Compound & Space group & Functional & Remark & Result \\
\hline
amorphous SiO2/HfO2 gate stack with 75% Tb–25% W oxide dipole layer & - & r2SCAN & a learned potential made the glass & ΔV_th -0.332 V; increase in total thickness (Δd) 3.01 Å; energy per cation relative to the crystalline oxide -0.097 eV \\
Hf3Co2Zn3 & P-62m & r2SCAN & - & shear modulus of elasticity 44 GPa; Young's modulus E 120 GPa \\
Mg(10-10) (P63/mmc)/GeS2(001) (P21/c) junction & - & r²SCAN+rVV10 & - & d_min (film–substrate) 2.41 Å; interfacial dipole -1.27 eV \\
Ir(110) (Fm-3m)/BaAu2O4(112) (I41/a) & - & r²SCAN+rVV10 with HSE06 band edges & this method failed a lab check: a barrier's change between two metals on one substrate & Schottky barrier Φ_n 1.47 eV; Schottky barrier Φ_p 1.53 eV \\